First-principles data

We ran r²SCAN+rVV10 on RuCp2 adsorbed on α-cristobalite SiO2(101) with 4.9 Si-CH3 per nm² (coverage 0.61 per nm², intact) and found that its E_def,surf is 0.04 eV, its E_def(adsorbate) is 0.00 eV, its interaction energy of the deformed adsorbate and surface is -0.60 eV and its nonlocal dispersion contribution to the adsorption energy is -0.41 eV.

When H2 on the bare RuAl(110) surface (coverage 1.00 per nm², intact) is calculated with r²SCAN+rVV10 (remark: partly dissociated, with a bond stretched by over 18%), the E_def,surf is 0.06 eV, the E_def(adsorbate) is 0.60 eV, the interaction energy of the deformed adsorbate and surface is -1.60 eV, the nonlocal dispersion contribution to the adsorption energy is -0.06 eV, the ΔZPE of adsorption is 0.07 eV and the top harmonic vibrational wavenumber of the adsorbate is 2134 1/cm.

When HF on the GaN(0001) surface with three Cl atoms per four top-layer Ga (coverage 0.95 per nm², intact) is calculated with r²SCAN+rVV10 (remark: distant slab atoms move, so it may depend on the cell's size; the slab has an unscreened polarization field), the E_def,surf is 0.65 eV, the E_def(adsorbate) is 0.29 eV, the interaction energy of the deformed adsorbate and surface is -1.47 eV, the nonlocal dispersion contribution to the adsorption energy is -0.10 eV, the ΔZPE of adsorption is 0.04 eV and the top harmonic vibrational wavenumber of the adsorbate is 2120 1/cm.

When Hf(NMe2)4 adsorbed on a free monolayer of WSe2 (coverage 0.66 per nm², intact) is calculated with r²SCAN+rVV10, the E_def,surf is 0.00 eV, the E_def(adsorbate) is 0.11 eV, the interaction energy of the deformed adsorbate and surface is -0.82 eV and the nonlocal dispersion contribution to the adsorption energy is -0.64 eV.